According to r2SCAN, the Ca-Ag-Zn-In compound CaAg₂ZnIn (Imm2, No. 44) has a mean Bader effective charge QB of Ca of 1.42 e, a mean Bader effective charge QB of Ag of -0.58 e, a mean Bader effective charge QB of Zn of -0.31 e and a mean Bader effective charge QB of In of 0.05 e.
According to r²SCAN+rVV10 shifted to the HSE06 gap, K₂Au₂PaTe₄ (potassium gold protactinium telluride) (C2/m, No. 12) has a theoretical offset of the absorption onset above the band gap of 0.29 eV, a photon energy at which the direct absorption coefficient reaches 10 μm⁻¹ of 2.45 eV, an α_dir(589 nm) of 7.2 per μm and a η_max of an ideal 0.5 μm thick solar cell (direct transitions only) of 24.2 %.
According to r2SCAN, the Y-Nb-Ru compound YNb₂Ru₂ (I4/mmm, No. 139) has a 400–700 nm absorption cross section per volume of a sphere in water in the small-particle limit of 9.6 μm²/μm³ and a 700–1350 nm absorption cross section per volume of a sphere in water in the small-particle limit of 6.0 μm²/μm³.
At the r2SCAN level, BaMg5Ge2 (Immm) shows a 5d-projected local density of states at the Fermi level per eV per barium atom of 0.43, a 4s-projected local density of states at the Fermi level per eV per germanium atom of 0.026 and a 4p-projected local density of states at the Fermi level per eV per germanium atom of 0.25.
According to r2SCAN, K₂GeF₄ (Cmcm, No. 63) has an effective mass of electrons of 0.92 mₑ.
At the r²SCAN+U level, MgGaTiO4 (P4122) shows a modulus of elasticity in shear of 89.2 GPa, a Young's modulus of 231 GPa, a Poisson's ratio of 0.29, a calculated density of 4.62 g/cm3, a bulk modulus −V(∂P/∂V) of 187 GPa and an AU of 0.21.
According to r2SCAN, NiFeCr₄S₈ (nickel iron chromium sulfide) (F-43m, No. 216) has a calculated density of 3.98 g/cm3.
At the r2SCAN level, RbRhF₄ (rubidium rhodium fluoride) (C2/c, No. 15) shows an E_hull of 1 meV/atom, a crystal binding energy relative to isolated atoms of 3.89 eV atom⁻¹ and a calculated density of 4.87 g/cm3.